Crystal	Theory	log10 of the p-type carrier density in 1/cm³	Dopant supersaturation [eV]
ZnTe with P impurities at 10^19.3 cm⁻³, grown at 1000 °C under conditions corresponding to 0.3 on a scale from anion-poor (0) to anion-rich (1)	r2SCAN	19.30	-0.583